compound  case  functional  remark  internal electric field along the film normal (positive along the polarization) [MV/cm]
shorted metal-ferroelectric-metal structure of Pca2_1 ZrO2(001) with Rh(111) as top and bottom electrodes  8 cation planes thick, fcc Rh strained to fit the film, abrupt single-domain model, polarization counted from cubic fluorite  LDA on r2SCAN+rVV10 geometries  not checked against measurements  1.9